SrTe2 [I4/mcm] by r²SCAN -> magnetic moment per atom 0.00 Bohr magnetons per atom
Zn7PdHf8F48 [R-3] by PBE0 -> mass per unit volume 4.62 g/cc, energy relative to competing phases 2 meV per atom
Zn(N3)2 (zinc azide) [C2], H in an interstitial position (H_i) by r²SCAN, against HSE06's band edges -> donor transition level below the conduction band minimum 2.28 eV, distance of the deepest charge transition level from the closer band edge 2.28 eV, energy of the defect's acceptor level (E_VBM = 0) 2.71 eV, formation energy of interstitial H⁺ with the Fermi level at the valence band maximum -0.87 eV
Co3Al3Si4 [Im-3m] by r²SCAN -> volume per atom 12.9 Å³/atom
BiAu8O4(AsO4)7 [C2] by r²SCAN -> mass per unit volume 6.17 g/cc, energy relative to competing phases 52 meV per atom, atomization energy per atom 3.63 eV/atom
AsTeSe4 [C2/m] by optB86b-vdW -> volume per atom 24.9 Å³/atom
Ti3Ga2N [P4_132], S in an interstitial position (S_i) by r²SCAN (remark: with one N atom pushed out of its site) -> relaxation volume Ω_rel of an interstitial sulfur atom 24.8 Å3
ThSc2Fe9 [R-3m], (11-26) surface by r²SCAN -> vacuum work function 3.69 eV